ωB97M-V/SMD//B3LYP-D4 predicts that the breaking of the Si-C bond in a cluster model of SiC or SiCO, Si(OH)F2-CH2SiH3, through acid hydrolysis with H3O⁺ in water (associative attack at 1 molar etchant, with 3 more water molecules included explicitly) (remark: this method missed its lab check; the change with temperature is unreliable; probably too high, as the hydronium must stay beside the bond) has a Δ‡G at 80 °C (greatest increase from the reactants or any preceding local minimum) of 200.4 kJ mol⁻¹, a base-10 logarithm of the per-bond Eyring rate in s⁻¹ at 80 °C and an etchant concentration of 1 mol L⁻¹ of -16.8, a Δ‡G at 160 °C (greatest increase from the reactants or any preceding local minimum) of 218.0 kJ mol⁻¹ and a base-10 logarithm of the per-bond Eyring rate in s⁻¹ at 160 °C and an etchant concentration of 1 mol L⁻¹ of -13.3.
ωB97M-V/SMD//B3LYP-D4 predicts that hydrolysis of the Si–O bond in Si(OH)3-OAl(OH)2(H2O) (aluminum silicate cluster model) by water in aqueous solution (associative route in pure H₂O, 3 explicit waters in addition to the reactants) (remark: this method missed its lab check; the change with temperature is unreliable; the metal has fewer neighbors than in many solids, so may react far more easily than its film; the metal may hold too few waters; forms with a further bridge, which can be much lower, were left out) has a Δ‡G at 80 °C (greatest increase from the reactants or any preceding local minimum) of 84.7 kJ mol⁻¹, a log10 of the reaction rate per bond in 1/s from the Eyring equation for pure water at 80 °C of 0.3, a Δ‡G at 160 °C (greatest increase from the reactants or any preceding local minimum) of 94.7 kJ mol⁻¹ and a log10 of the reaction rate per bond in 1/s from the Eyring equation for pure water at 160 °C of 1.5.
ωB97M-V/SMD//B3LYP-D4 predicts that aqueous-phase Si–N bond cleavage by H2O in the silicon nitride model cluster Si(OH)3-NHSi(OH)3 (associative route in pure H₂O, 3 explicit waters in addition to the reactants) (remark: this method missed its lab check; the change with temperature is unreliable; ωB97M-V's Si-N barriers are far below those from measured etch rates) has a Δ‡G at 80 °C (greatest increase from the reactants or any preceding local minimum) of 86.3 kJ mol⁻¹, a log10 of the reaction rate per bond in 1/s from the Eyring equation for pure water at 80 °C of 0.1, a Δ‡G at 160 °C (greatest increase from the reactants or any preceding local minimum) of 104.3 kJ mol⁻¹ and a log10 of the reaction rate per bond in 1/s from the Eyring equation for pure water at 160 °C of 0.4.
ωB97M-V/SMD//B3LYP-D4 gives the aqueous cleavage of the Si-O bond of SiF3-OSi(CH3)3 (a cluster model of a silylated oxide or low-k film) by water (associative route in pure H₂O, 3 explicit waters in addition to the reactants) (remark: this method missed its lab check; the change with temperature is unreliable; a lower path may exist) a Δ‡G at 80 °C (greatest increase from the reactants or any preceding local minimum) of 73.6 kJ mol⁻¹, a log10 of the reaction rate per bond in 1/s from the Eyring equation for pure water at 80 °C of 2.0, a Δ‡G at 160 °C (greatest increase from the reactants or any preceding local minimum) of 85.5 kJ mol⁻¹ and a log10 of the reaction rate per bond in 1/s from the Eyring equation for pure water at 160 °C of 2.6.
ωB97M-V/SMD//B3LYP-D4 gives the splitting of the silicon model compound Si(SiH3)2(OH)-SiH3 at the Si-Si bond by the OH⁻ anion in water (associative attack at 1 molar etchant, with 3 more water molecules included explicitly) (remark: this method missed its lab check; the change with temperature is unreliable) a Δ‡G at 80 °C (greatest increase from the reactants or any preceding local minimum) of 50.5 kJ mol⁻¹ and a base-10 logarithm of the per-bond Eyring rate in s⁻¹ at 80 °C and an etchant concentration of 1 mol L⁻¹ of 5.4.
ωB97M-V/SMD//B3LYP-D4 gives the Si-H cleavage reaction between the OH⁻ anion and the native oxide layer on Si in aqueous media (cluster model: Si(OSiH3)3-H) (associative attack at 1 molar etchant, with 3 more water molecules included explicitly) (remark: this method missed its lab check; the change with temperature is unreliable) a Δ‡G at 80 °C (greatest increase from the reactants or any preceding local minimum) of 57.0 kJ mol⁻¹ and a base-10 logarithm of the per-bond Eyring rate in s⁻¹ at 80 °C and an etchant concentration of 1 mol L⁻¹ of 4.4.
ωB97M-V/SMD//B3LYP-D4 gives the aqueous cleavage of the B-N bond of B(OH)2-NHB(NH2)2 (a cluster model of boron nitride) by OH⁻ (associative attack at 1 molar etchant, with 3 more water molecules included explicitly) (remark: this method missed its lab check; the change with temperature is unreliable) a Δ‡G at 80 °C (greatest increase from the reactants or any preceding local minimum) of 74.3 kJ mol⁻¹ and a base-10 logarithm of the per-bond Eyring rate in s⁻¹ at 80 °C and an etchant concentration of 1 mol L⁻¹ of 1.9.
ωB97M-V/SMD//B3LYP-D4 predicts that the aqueous cleavage of the Si-F bond of Si(OH)3-F by OH⁻ (3 further explicit waters, etchant at 1 mol/L, associative path) (remark: this method missed its lab check; the change with temperature is unreliable) has a Δ‡G at 80 °C (greatest increase from the reactants or any preceding local minimum) of 49.5 kJ mol⁻¹ and a base-10 logarithm of the per-bond Eyring rate in s⁻¹ at 80 °C and an etchant concentration of 1 mol L⁻¹ of 5.5.